Calculated properties

Q: What does r2SCAN+U give for Sr3Ca5Mn5Ti3O24 (P1)?
A: The magnetisation is 0.080 T.

Task: estimate the r2SCAN meta-GGA result for hexagonal Ti3Rh2Sn3 (P-62m).
Answer: magnetisation 0.045 T and spin polarisation at Fermi level 7 %

Q: What does r2SCAN meta-GGA give for orthorhombic Y3Pd2In2 (Cmmm)?
A: The magnetisation is 0.008 T and the spin polarisation at Fermi level is -1 %.

Task: estimate the r2SCAN+U result for rhombohedral TlPuCl6 (R-3).
Answer: magnetisation 0.13 T

Task: estimate the r2SCAN meta-GGA result for monoclinic K3NpF6 (P21/c).
Answer: magnetisation 0.24 T

Q: What does r2SCAN+U+rVV10 give for monoclinic C6H12N2NiO6 (P21)?
A: The magnetisation is 0.10 T.

Task: estimate the r2SCAN meta-GGA result for monoclinic Cs3Tl2PuO6 (C2/m).
Answer: magnetisation 0.044 T

Task: estimate the r2SCAN+U+rVV10 result for monoclinic RbMoCl6 (C2/c).
Answer: magnetisation 0.056 T